DFT results

With r2SCAN, we obtain for a carbon interstitial in Pd₈As [Cmmm] a binding energy of one added C atom of -0.34 eV, a volume that one added C atom takes up of 8.3 Å³ and a change of the cell's net moment with one C atom added of 0.00 μB.
With r2SCAN, we obtain for a carbon interstitial in Pd₁₆Zr₆Si₇ [Fm-3m] a binding energy of one added C atom of -1.72 eV, a volume that one added C atom takes up of 7.4 Å³ and a change of the cell's net moment with one C atom added of 0.00 μB.
With r2SCAN, we obtain for a carbon interstitial in Pd₁₆Hf₅ScSi₇ [P4/mmm] a binding energy of one added C atom of 1.76 eV, a volume that one added C atom takes up of -0.3 Å³ and a change of the cell's net moment with one C atom added of 0.00 μB.
Calculations on interstitial C in MgNi4Sb2 [I4/mcm] with r2SCAN yield a binding energy of one added C atom of -1.28 eV, a volume that one added C atom takes up of 7.1 Å³ and a change of the cell's net moment with one C atom added of 0.00 μB.